First-principles data

Hf3TiN4 [C2/m], B substituting for N (site 1 of 5), 1 in 24
functional: BEEF-vdW
DOS near EF (about ±0.4 eV): 0.354 states/eV per atom